With MACE-MPA-0 (machine-learned potential), we obtain for tetragonal CaVSi (space group P4/nmm) a bulk modulus of 56 GPa.